Simulation summary

r2SCAN predicts that LaPd3Pt2 [P6/mmm] has a volume of 18.6 Å³ per atom.
r2SCAN with the RPA's correction gives a neutral Pt vacancy in LaPt₅ [#191] a RPA-corrected platinum vacancy formation energy of 1.25 eV.
r2SCAN gives dysprosium(III) selenide [#70] a density of 6.46 g/cm³ and a formation energy ΔE_cp relative to the most competing phases of -92 meV/atom.
HSE06 gives Ca2ZrO4 [P4122] a volume of 14.8 Å³ per atom.